Ca3STe2 in #164, (11-20) slab, 4.3 Å film; SCAN+rVV10; electron affinity (EA): 2.25 eV
Nb2Cu intermetallic, (101)-oriented slab, about 8 Å thick, with Ni for the outermost Cu; DFT-r2SCAN; work function φ: 4.23 eV
AuGa intermetallic in #62; r²SCAN+SOC; electronic DOS in a window of about ±0.4 eV centered on the Fermi energy: 0.255 states/eV per atom
potassium tantalum oxide in #12, point defect Zr(Ta), 1 in 6; SOGGA11-X; computed energy gap between occupied and unoccupied states: 4.942 eV; total magnetic moment per cell: 1 μB; maximum spin magnetic moment on a single atom: 0.515 μB